Compound & Space group & System & Functional & Result \\
\hline
Cu$_2$TeI$_3$Br$_3$ & P1, triclinic & - & r²SCAN+D3(BJ) & highest zone-centre vibration of the computed cell 204.2 cm⁻¹; energy of mixing from Cu2TeBr6 and Cu2TeI6 in the R-3 structure 4.619 meV/atom \\
Be$_2$KCsBr$_6$ & Cm, monoclinic & - & HSE06 hybrid DFT & highest zone-centre vibration of the computed cell 545.8 cm⁻¹; energy of mixing from CsBeBr3 and KBeBr3 in the Cmc21 structure 2.253 meV/atom \\
Au & Cmcm, orthorhombic & - & PET-MAD-S 1.6 (machine-learned potential) & highest zone-centre vibration of the computed cell 130.5 cm⁻¹ \\
PbMoO$_4$ & P2$_1$3, cubic & - & DFT (PBEsol) & highest zone-centre vibration of the computed cell 920.7 cm⁻¹ \\
MgPt3 & Fmmm & - & EAM (force field) & highest zone-centre vibration of the computed cell 387.9 cm⁻¹ \\
NbTaSnSO$_5$ & Cm, monoclinic & - & SevenNet-0 (machine-learned potential) & highest zone-centre vibration of the computed cell 770.6 cm⁻¹ \\
VFeAg$_2$S$_4$ & Amm2, orthorhombic & at the lattice parameters of Ag$_2$FeSnS$_4$ & MACE-MPA-0 (machine-learned potential) & highest zone-centre vibration of the computed cell 303.0 cm⁻¹ \\
BiCdBa$_2$As & Cmc2$_1$, orthorhombic & - & r2SCAN meta-GGA & highest zone-centre vibration of the computed cell 149.0 cm⁻¹; energy of mixing from Ba2CdBi2 and Ba2CdAs2 in the Cmc21 structure 2.958 meV/atom \\
SnCdBaO$_4$ & Pmc2$_1$, orthorhombic & - & r2SCAN meta-GGA & highest zone-centre vibration of the computed cell 587.1 cm⁻¹; energy of mixing from Ba2SnO4 and Cd2SnO4 in the Pbam structure 26.11 meV/atom \\
GaAl$_3$N$_4$ & P6$_3$mc, hexagonal & - & r2SCAN meta-GGA & highest zone-centre vibration of the computed cell 750.2 cm⁻¹; energy of mixing from AlN and GaN in the P63mc structure 2.278 meV/atom \\
CaSr$_3$O$_4$ & Pm$\bar{3}$m, cubic & - & r2SCAN meta-GGA & highest zone-centre vibration of the computed cell 347.9 cm⁻¹; energy of mixing from SrO and CaO in the Fm-3m structure 37.44 meV/atom \\
fluorite-type PtAl2 & Fm-3m & - & HSE06 hybrid DFT & highest zone-centre vibration of the computed cell 307.9 cm⁻¹ \\
half-Heusler ZnLiAs & F$\bar{4}$3m, cubic & - & DFT (PBEsol) & highest zone-centre vibration of the computed cell 372.8 cm⁻¹ \\
NiMg$_2$O$_3$ & Immm, orthorhombic & -0.5% axial strain in the [100] direction & r2SCAN meta-GGA & highest zone-centre vibration of the computed cell 569.7 cm⁻¹; largest spin moment on one atom 1.636 μB; energy relative to the unstrained cell 0.230 meV/atom; uniaxial stress, positive in tension -1.601 GPa \\
BiAs$_2$PS$_6$ & Pm, monoclinic & - & rVV10 & highest zone-centre vibration of the computed cell 435.9 cm⁻¹ \\
K$_3$BAs$_2$ & C2/c, monoclinic & - & DFT (PBEsol) & highest zone-centre vibration of the computed cell 973.1 cm⁻¹ \\